{"formula": "In2GaAsSb2", "sg": "Pmn21", "case": "-1.2% uniaxial strain along [100]", "xc": "GGA-PBEsol", "strain energy per atom [meV atom⁻¹]": 1.014, "stress along the uniaxial loading direction (positive for tension) [GPa]": -0.856}
{"formula": "CsKO", "sg": "F-43m", "case": "+1.6% biaxial strain in the (111) plane", "xc": "GGA-PBE", "strain energy per atom [meV atom⁻¹]": -0.494, "average in-plane stress (σxx + σyy)/2 (tensile > 0) [GPa]": -0.129}
{"formula": "GaAl3As4", "sg": "Amm2", "case": "under biaxial strain of +2.4% in the (100) plane", "xc": "GFN1-xTB (tight binding)", "strain energy per atom [meV atom⁻¹]": 9.196, "average in-plane stress (σxx + σyy)/2 (tensile > 0) [GPa]": 2.709}
{"formula": "MgPbS2", "sg": "Pmmn", "case": "+1% uniaxial strain along [100]", "xc": "GGA-PBEsol", "strain energy per atom [meV atom⁻¹]": 0.565, "stress along the uniaxial loading direction (positive for tension) [GPa]": 0.874}
{"formula": "Ba3Ti2SnO9", "sg": "Cmmm", "case": "uniaxially strained by +2.4% along [100], zero transverse strain", "xc": "r²SCAN", "strain energy per atom [meV atom⁻¹]": 7.435, "stress along the uniaxial loading direction (positive for tension) [GPa]": 7.324}
{"formula": "Ga3AlN4", "sg": "P3m1", "case": "under biaxial strain of +2.4% in the (10-10) plane", "xc": "GFN1-xTB (tight binding)", "strain energy per atom [meV atom⁻¹]": 8.671, "average in-plane stress (σxx + σyy)/2 (tensile > 0) [GPa]": 4.332}
{"formula": "AgCuHgI4", "sg": "P222", "case": "under biaxial strain of +1.6% in the (100) plane", "xc": "SevenNet-l3i5 (machine-learned potential)", "strain energy per atom [meV atom⁻¹]": 0.830, "average in-plane stress (σxx + σyy)/2 (tensile > 0) [GPa]": 0.220}
{"formula": "Cd7ZnS4Te4", "sg": "R3m", "case": "+3% uniaxial strain along [0001]", "xc": "Stillinger-Weber (force field)", "strain energy per atom [meV atom⁻¹]": 6.019, "stress along the uniaxial loading direction (positive for tension) [GPa]": 2.276}
{"formula": "In5Al3N8", "sg": "C2/m", "case": "under biaxial strain of +1% in the (010) plane", "xc": "SevenNet-l3i5 (machine-learned potential)", "strain energy per atom [meV atom⁻¹]": 2.589, "average in-plane stress (σxx + σyy)/2 (tensile > 0) [GPa]": 3.620}
{"formula": "wurtzite MgSe", "sg": "P63mc", "case": "+1.8% shear strain between [0001] and [11-20]", "xc": "SevenNet-0 (machine-learned potential)", "strain energy per atom [meV atom⁻¹]": 0.477, "τ_shear [GPa]": 0.307}
{"formula": "YSc4GaN6", "sg": "Cm", "case": "+1% equibiaxial strain in (100), other strain components zero", "xc": "PET-OMat-S (machine-learned potential)", "strain energy per atom [meV atom⁻¹]": 3.167, "average in-plane stress (σxx + σyy)/2 (tensile > 0) [GPa]": 4.203}
{"formula": "hexagonal Li3P", "case": "+3% equibiaxial strain in (0001), other strain components zero", "xc": "GGA-PBEsol", "strain energy per atom [meV atom⁻¹]": 9.251, "average in-plane stress (σxx + σyy)/2 (tensile > 0) [GPa]": 3.187}
{"formula": "stannite Cu2ZnSnS4", "case": "-0.8% axial strain in the [001] direction", "xc": "DFT-LDA", "strain energy per atom [meV atom⁻¹]": 0.214, "stress along the uniaxial loading direction (positive for tension) [GPa]": -0.455}
{"formula": "HfZrTiN3", "sg": "P3m1", "case": "under biaxial strain of -3% in the (0001) plane", "xc": "PET-MAD-S 1.6 (machine-learned potential)", "strain energy per atom [meV atom⁻¹]": 23.98, "average in-plane stress (σxx + σyy)/2 (tensile > 0) [GPa]": -11.82}
{"formula": "WN2", "sg": "P-6m2", "case": "+1% axial strain in the [1-100] direction", "xc": "GGA-PBEsol", "strain energy per atom [meV atom⁻¹]": 1.517, "stress along the uniaxial loading direction (positive for tension) [GPa]": 5.213}
{"formula": "ZrTi3O8", "sg": "P-4m2", "case": "+0.75% uniaxial strain along [110]", "xc": "GGA-PBEsol", "strain energy per atom [meV atom⁻¹]": 0.297, "stress along the uniaxial loading direction (positive for tension) [GPa]": 1.125}
{"formula": "TaCu", "sg": "C2/m", "case": "+2% biaxial strain in the (010) plane, other dimensions held", "xc": "MACE-MPA-0 (machine-learned potential)", "strain energy per atom [meV atom⁻¹]": 12.51, "average in-plane stress (σxx + σyy)/2 (tensile > 0) [GPa]": 6.208}
{"formula": "rhombohedral Sb", "case": "under biaxial strain of +1.5% in the (11-20) plane", "xc": "PET-MAD-S 1.6 (machine-learned potential)", "strain energy per atom [meV atom⁻¹]": 2.676, "average in-plane stress (σxx + σyy)/2 (tensile > 0) [GPa]": 0.925}
{"formula": "cubic BaTiO3", "case": "under biaxial strain of -3% in the (111) plane", "xc": "GGA-PBEsol", "strain energy per atom [meV atom⁻¹]": 30.53, "average in-plane stress (σxx + σyy)/2 (tensile > 0) [GPa]": -13.51}
{"formula": "LaYO3", "sg": "P-3m1", "case": "under biaxial strain of +3.6% in the (0001) plane", "xc": "RPBE+SOC", "strain energy per atom [meV atom⁻¹]": 24.52, "average in-plane stress (σxx + σyy)/2 (tensile > 0) [GPa]": 6.609}
{"formula": "SnGe7", "sg": "R3m", "case": "under biaxial strain of +1.5% in the (0001) plane", "xc": "MACE-MPA-0 (machine-learned potential)", "strain energy per atom [meV atom⁻¹]": 4.657, "average in-plane stress (σxx + σyy)/2 (tensile > 0) [GPa]": 1.920}
{"formula": "Ta3V8W", "sg": "R3m", "case": "under biaxial strain of -2.4% in the (0001) plane", "xc": "PET-OMat-S (machine-learned potential)", "strain energy per atom [meV atom⁻¹]": 14.44, "average in-plane stress (σxx + σyy)/2 (tensile > 0) [GPa]": -7.002}
{"formula": "WMoAgAl5", "sg": "P4/mmm", "case": "+3.6% biaxial strain in the (100) plane, other dimensions held", "xc": "PET-MAD-S 1.6 (machine-learned potential)", "strain energy per atom [meV atom⁻¹]": 35.37, "average in-plane stress (σxx + σyy)/2 (tensile > 0) [GPa]": 9.689}
{"formula": "GaSe", "sg": "P63/mmc", "case": "+2% biaxial strain in the (11-20) plane", "xc": "PET-OMAD-S (machine-learned potential)", "strain energy per atom [meV atom⁻¹]": 5.465, "average in-plane stress (σxx + σyy)/2 (tensile > 0) [GPa]": 2.155}